First-principles data

Crystal & System & Method & Remark & A$_{iso}$(¹¹⁵In) [MHz] & ¹¹⁵In anisotropic HF coupling A$_{aniso}$ (A∥ = A$_{iso}$ + 2A_aniso) [MHz] \\
\hline
cubic In$_2$O$_3$ & Cd dopant on an In site, charge 0, spin 1/2, on the In site with 6 O at a mean 2.19 Å, about C2 symmetry, nucleus: In with 6 O at 2.13 to 2.23 Å, 2.22 Å from the atom with the most spin, mean of 2 alike & DD-PBE0 on HSE06 geometries & the isotropic part lacks core polarization & -62.4 & 0.66 \\
InP & In antisite on the P site, charge -1, spin 1/2, about Cs symmetry, nucleus: In with 4 P at 2.55 to 2.56 Å, 6.51 Å from the atom with the most spin, mean of 2 alike & HSE06 & the isotropic part lacks core polarization & 71.1 & 6.85 \\